Calculated properties

Within HSE06 on r2SCAN geometries, an In atom (neighbours O at 2.08, 2.09, 2.21 and 2.31 Å; H at 1.80 Å; nearest metal Zn at 3.15 Å; 1.8 Å from the defect) at an O vacancy holding one H (charge +1; as H on metal; the missing O was bonded to 2 In and 2 Zn; nearest metals In at 2.2 Å, Zn at 2.3 Å, Zn at 3.2 Å, In at 3.3 Å and Ga at 3.5 Å) in low-density amorphous InGaZnO4 (5.24 g/cm³) (remark: such values missed their lab check, which had only other elements; a learned potential made the glass; includes a lasting rearrangement of the glass) is found to have a quadrupole coupling constant C_Q of ¹¹⁵In of -333 MHz and an asymmetry η_Q of the quadrupole coupling tensor of 0.41.